Co3U2O8 (Pnnm) by r2SCAN+U → crystallographic density Dx 7.99 g/cm^3
CsKPuF6 (#163) by r2SCAN+U → per-atom electron population of the occupied Cs(5p) states 6.0, VBM-referenced center of mass of the occupied Cs 5p partial DOS -6.03 eV, per-atom electron population of the occupied K(3p) states 6.0, VBM-referenced center of mass of the occupied K 3p partial DOS -11.18 eV, per-atom electron population of the occupied Pu(6d) states 1.1, VBM-referenced center of mass of the occupied Pu 6d partial DOS -3.59 eV
CsAtF2 (#166) by r2SCAN shifted to the HSE06 gap → long-wavelength refractive index 1.61, electronic contribution to the dielectric constant 2.61, n(589 nm) 1.64, optical birefringence (λ → ∞) 0.146, refractive-index anisotropy at 589 nm 0.156, Abbe coefficient 32
V5Zn (#12) by r2SCAN → CIE 1976 lightness 80, a* coordinate in CIELAB color space 3, CIE b* 1, CIE 1976 a,b chroma 3
potassium triniobate (#59) by r2SCAN → E_form -2.85 eV per atom
NaGeSbO5 (Pna21) by r2SCAN → dNN(Ge–O) 1.74 Å, dNN(Sb–O) 1.95 Å, dNN(Na–O) 2.40 Å
YbIrSn (#189) by r2SCAN → ρλ along the worst axis 24.5 ×10⁻¹⁶ Ω m²
Na2MnGeO4 (#7) by r2SCAN+U → magnetic moment 0.00 μB/atom